Task: estimate the r2SCAN+rVV10//rev-vdW-DF2 result for the reaction Mo(N(CH3)2)4* → Mo(N(CH3)2)3* + N(CH3)2* on Mo(110) precovered with 11.4 O per nm² (1.75 nm² cell) (remark: the same calculation in rev-vdW-DF2 missed its lab check on clean surfaces' barriers; the layer has a lower arrangement that the search missed; the saddle has no imaginary mode on a rigid slab; the layer rearranges into a higher form than its reference, and a lower one may exist; getting through the layer probably has a higher barrier; it binds differently on the clean surface).
Answer: difference in gas-referenced transition-state energy between the covered and clean surfaces (covered − clean) 2.03 eV

Task: estimate the DFT-r2SCAN result for a Ga atom (bonded to 5 O at 1.82 to 2.13 Å) in amorphous InGaZnO₄ with a low mass density of 5.53 g cm⁻³ (defect-free, quenched sample 6) (remark: such values missed their lab check; a learned potential made the glass; the sign means little, as η is near 1).
Answer: nuclear quadrupole coupling constant C_Q of ⁷¹Ga -21.0 MHz and EFG asymmetry parameter η 0.95

Task: estimate the DD-r2SCAN result for the Au_{Si}-Te_{Si} associate in c-silicon (net spin 2 μB at charge +1 and 1 μB at charge 0) (remark: the spin is unsure).
Answer: transition level ε(1+/0) measured from the VBM 0.47 eV and transition level ε(1+/0) measured down from the CBM 0.68 eV

Task: estimate the r2SCAN ΔSCF on r2SCAN+rVV10 geometries result for an N atom (in F4H2MoN; bonded to 2 H and Mo) of the adsorbed product of the step N-MoF5* + NH3 → N-MoF4(NH2)* + HF (earlier: MoF6 binds at N-H and loses F as HF) on β-Si₃N₄ (0001) with surface densities of 6.0 nm⁻² for NH₂ and 6.0 nm⁻² for NH (coverage 0.67 per nm²) (remark: its lab check passed, but had no case like this; the product may have lower forms; less sure, as electrons probably drifted into a level that the hole pulls down).
Answer: N 1s binding energy (referenced to the vacuum level of the adsorbate-free surface, calibrated to one measured line) 401.91 eV, N 1s binding energy shift relative to the substrate peak 1.49 eV and screening component of the substrate-referenced nitrogen 1s binding-energy shift 0.27 eV